r²SCAN run on Be4Mg3Se2Te5 [#160] finished: directionally averaged hole effective mass (harmonic mean) = 0.498 m_0